DFT results

- Ga2BP3 [P3m1]: GGA-PBEsol formation energy -0.19 eV per atom
- SrPbSn2O6 [R3], under uniaxial strain of +1.6% in the [0001] direction: HSE06+BSE binding energy of the lowest direct exciton 0.477 eV, energy of the lowest bright exciton 3.462 eV, refractive index at 589 nm with excitons 2.219
- Sr2AuO2F [R-3m]: PET-OMAD-S (machine-learned potential) volume 18.8 Å³ per atom
- VCu3 [Pm-3m]: EV93 calculated band gap 0.00 eV
- Li2GeI4 [C2/m]: r²SCAN mean electron effective mass 0.32 electron masses
- Cu2ZrS3 [C2/m]: GGA-PBEsol calculated smallest direct gap 0.466 eV
- CuSnF6 [P-1], under uniaxial strain of -3% in the [010] direction: MN15 calculated band gap 6.68 eV
- CaHfNi2 [P4/mmm]: r²SCAN resistivity from phonons at 300 K (in the basal plane) 11.64 μΩ cm, resistivity from phonons at 300 K (along c) 20.72 μΩ cm, electron-phonon coupling constant λ 0.251, electrons' mean free path at 300 K 9.441 nm
- cubic antiperovskite Ca3GeO: PET-OMat-S (machine-learned potential) (remark: without LO-TO splitting) highest zone-center phonon frequency 324 cm⁻¹
- ScPtNiZn [I-4m2]: PBEsol+DMFT calculated band gap 0.00 eV
- magnesium zirconate (MgZrO3) [R3c]: DFT-LDA calculated band gap 4.79 eV
- chalcopyrite CdSnSb2, -1.2% isotropic strain within the (100) plane: GGA-PBEsol (remark: without LO-TO splitting) highest zone-center phonon frequency 180 cm⁻¹
- Zn4SSeTe2 [Cm], -1.5% uniaxial strain along [010]: Stillinger-Weber (force field) lowest optical phonon at the zone centre (negative if imaginary) 78.35 cm⁻¹
- CuHg2AlSe4 [I-42m]: PET-OMat-S (machine-learned potential) lowest optical phonon at the zone centre (negative if imaginary) 29.37 cm⁻¹, mean lattice thermal conductivity at 300 K 1.063 W/(m K), lattice thermal conductivity across the c axis at 300 K 1.196 W/(m K), lattice thermal conductivity along the c axis at 300 K 0.796 W/(m K), mean lattice thermal conductivity at 300 K with a single isotope of each element 1.066 W/(m K)
- MgTi2C [P6_3/mmc]: MACE-MPA-0 (machine-learned potential) (remark: without LO-TO splitting) highest zone-center phonon frequency 540 cm⁻¹
- VPbO2 [R-3m], under uniaxial strain of +1% in the [1-100] direction: GGA-PBEsol mean transverse strain -0.695 %
- LiSe3S5 [P1]: rVV10 density 3.223 g/cm³, mean distance to the nearest neighbour 2.095 Å, lattice constant a 5.325 Å, lattice constant b 6.621 Å, lattice constant c 6.679 Å, mean distance from Se to its nearest neighbour 2.083 Å
- TiNb2Si2C5 [R3m]: GGA-PBEsol formation energy 0.06 eV per atom
- KNaTe [P-62m]: GGA-PBEsol hole mass (harmonic mean over directions) 0.629 m_e
- Y2N [R-3m]: r²SCAN density 5.030 g/cm³, mean distance to the nearest neighbour 2.427 Å, lattice constant a 3.511 Å, lattice constant c 35.58 Å, mean distance from the Y site to its 3 nearest neighbours 2.427 Å
- SnGe4SSe4 [R3m]: r²SCAN lowest optical phonon at the zone centre (negative if imaginary) 35.34 cm⁻¹
- Na2LiTaS4 [P-42m], under uniaxial strain of -1% in the [100] direction: DFT-LDA volume 33.1 Å³ per atom
- Li2ClI [I-42d]: HSE calculated smallest direct gap 5.507 eV
- CsCdTlF4 [I4mm]: GGA-PBEsol volume 19.9 Å³ per atom
- TaNb5Co2 [I4/mmm]: PET-OMat-S (machine-learned potential) formation energy 0.00 eV per atom
- LaTi2Ga2 [I4/mmm]: GGA-PBEsol net magnetic moment 0.31 μB per atom
- KLiCdTe2 [I-4m2]: GGA-PBEsol density 4.550 g/cm³, mean distance to the nearest neighbour 3.021 Å, lattice constant a 4.495 Å, lattice constant c 14.94 Å, mean distance from the Cd site to its 4 nearest neighbours 2.837 Å
- MoCu2 [I4/mmm]: r²SCAN (remark: doubtful) resistivity from phonons at 300 K (in the basal plane) 9.143 μΩ cm, resistivity from phonons at 300 K (along c) 21.61 μΩ cm, electron-phonon coupling constant λ 0.494, electrons' mean free path at 300 K 6.881 nm
- EuGe2-type barium disilicide, +1.5% (0001) biaxial strain, out-of-plane dimension fixed: GGA-PBEsol density of states within about 0.2 eV of the Fermi level 0.391 states/eV per atom, mean Fermi velocity 5.803 10⁵ m/s, Drude plasma energy (mean over directions) 4.057 eV, Drude plasma energy (in the basal plane) 4.382 eV, Drude plasma energy (along c) 3.312 eV, resistivity times mean free path, ρλ (mean over directions) 20.46 10⁻¹⁶ Ω m²
- NaSr2AcSe4 [P2/m]: r²SCAN formation energy -2.18 eV per atom
- Cu2HfP2 [P-3m1]: LAK calculated band gap 0.00 eV
- CsIrTe2 [P-3m1]: r²SCAN (remark: doubtful) mean electron effective mass 0.36 electron masses